With PBEsol, we obtain for intermetallic Mo4Ni3 (P6/mmm) an E_form of -0.01 eV per atom.